extra Ta atom in FSG dielectric (SiOF) (7% F), total cell charge 0, mean over cells of the lowest-energy site
functional: DFT (r2SCAN)
remark: not checked against measurements; the glass is a bond-switching model
solution energy relative to bulk Ta: 3.70 eV
incorporation energy relative to an isolated Ta atom: -4.22 eV

diamond-cubic Ge in Fd-3m, S on Ge's site next to interstitial F, at the measured lattice, charge +1, C3v symmetry
functional: RPBE
remark: the cell may be too small
length of the F–Ge bond at the defect center in a supercell of 64 lattice sites with single-k-point sampling: 1.968 Å
⟨d(S–Ge)⟩ (defect S, 3 neighbors, 64-site cell, 1 k-point): 2.465 Å